DFT results

Calculations on Fm-3m Yb(110) on F-43m ZnS(110) with r²SCAN+rVV10 yield a shortest nearest-neighbour distance across the interface of 2.69 Å and an interface dipole potential step ΔV of -1.51 eV.
Calculations on Fm-3m CoSi2(110) on P63mc AlN(11-20) with r²SCAN+rVV10 yield a shortest nearest-neighbour distance across the interface of 1.82 Å and an interface dipole potential step ΔV of 1.29 eV.
With r²SCAN+rVV10, we obtain for a cubic BaMoO$_{3}$(100)/tetragonal lanthanum copper oxyselenide (102) junction a shortest nearest-neighbour distance across the interface of 2.04 Å and an interface dipole potential step ΔV of 0.0222 eV.
Calculations on P63/mmc Ti2AlC(0001) on F-43m InAs(110) with r²SCAN+rVV10 yield a shortest nearest-neighbour distance across the interface of 2.46 Å and an interface dipole potential step ΔV of 0.578 eV.
With r²SCAN+rVV10, we obtain for a fcc copper(110)/trigonal silica(01$\bar{1}$1) junction a shortest nearest-neighbour distance across the interface of 2.00 Å.
With r²SCAN+rVV10, we obtain for an orthorhombic LaRh(010)/tetragonal cadmium tin arsenide (100) junction, lattice match 2 a shortest nearest-neighbour distance across the interface of 2.44 Å and an interface dipole potential step ΔV of -1.91 eV.
With r²SCAN+rVV10, we obtain for Fm-3m Cu(111) on F-43m ZnS(110), fit 3 a shortest nearest-neighbour distance across the interface of 2.26 Å and an interface dipole potential step ΔV of 0.189 eV.
Calculations on Fm-3m Ag(110) on Im-3 IrAs3(110), fit 3 with r²SCAN+rVV10 yield a shortest nearest-neighbour distance across the interface of 2.61 Å and an interface dipole potential step ΔV of -0.344 eV.
Calculations on a cubic sodium chloride (100)/cubic zinc aluminate (100) junction with r²SCAN+rVV10 yield a shortest nearest-neighbour distance across the interface of 2.13 Å and an interface dipole potential step ΔV of -2.13 eV.
Calculations on a fcc platinum(110)/zircon-type hafnium silicate (101) junction, lattice match 2 with r²SCAN+rVV10 yield a shortest nearest-neighbour distance across the interface of 2.11 Å and an interface dipole potential step ΔV of 1.03 eV.
Calculations on a tetragonal MnGa(001)/cubic sodium chloride (100) junction with r²SCAN+rVV10 yield a shortest nearest-neighbour distance across the interface of 3.42 Å.
With r²SCAN+rVV10, we obtain for a rhombohedral Ti$_{8}$C$_{5}$(0001)/rhombohedral boron subphosphide (0001) junction a shortest nearest-neighbour distance across the interface of 2.32 Å and an interface dipole potential step ΔV of 0.0981 eV.